Formula; Symmetry; System; Theory; Remark; Result
BaCaIr2Ge6; Amm2; at 12 GPa; HSEsol+SOC; -; electronic density of states near the Fermi level (within about 0.2 eV) 0.293 states/eV per atom
WMo2Se2Te4; #187; -4.5% (0001) biaxial strain, out-of-plane dimension fixed; LDA; doubtful: the gap is so narrow that the bands may be crossed or inverted; calculated min. direct gap 0.752 eV